Ba(N3)2 in P2_1/m was studied in r2SCAN+rVV10, where its magnetic moment equals 0.00 μB per atom.
Within HSE, xenotime-type ScPO4 is found to have a magnetic moment of 0.00 μB per atom.
Cu2Ga2Se3S in C2 was studied in strained cells' levels (r2SCAN, without spin-orbit coupling), where its DP constant for holes equals 2.0 eV.
Within Ziman's formula (on r2SCAN's electron-phonon coupling, with PBEsol's spin-orbit correction), Heusler Cu2HfAl in Fm-3m is found to have a d ln ρ_e-ph/dT at T = 300 K (r2SCAN, SOC-corrected where applicable) of 0.353 % per K.
Within r²SCAN, Cu2Al2SeS3 in C2 is found to have a ρ of 3.87 g/cc, an E_compound − E_competing phases of 5 meV atom⁻¹ and an energy of cohesion of 4.21 eV per atom.
Tb2Hf2O5Se2 in I4/mmm was studied in Boltzmann equation in r2SCAN, where its Wigner coherence term as a fraction of the total lattice thermal conductivity at 300 K (r2SCAN, Boltzmann transport) equals 5.20 %, its ratio of maximum to minimum directional lattice thermal conductivity at 300 K from the Boltzmann transport equation with the r2SCAN functional equals 2.45, its κ_lat along the lowest-conductivity axis (T = 300 K, r²SCAN) equals 2.73 W m-1 K-1, its average relative linewidth ⟨Γ/ω⟩ at 300 K from the r2SCAN phonon Boltzmann equation equals 2.86 % and its isotropic average of the lattice thermal conductivity tensor at 300 K (Boltzmann transport, r2SCAN meta-GGA) equals 5.38 W m-1 K-1.
intermetallic Sc2TaCo3 in Cmmm was studied in r2SCAN+rVV10, where its a-axis plasma frequency equals 3.70 eV, its b-axis plasma frequency equals 2.85 eV, its unscreened plasma frequency along c equals 4.28 eV and its intraband plasma frequency maximised over crystal directions equals 4.28 eV.
VMo2O6 in P42/mnm (share: 15) was studied in HSE06 with 15% exact exchange, where its HSE06 band gap with 15% exact exchange equals 0.00 eV.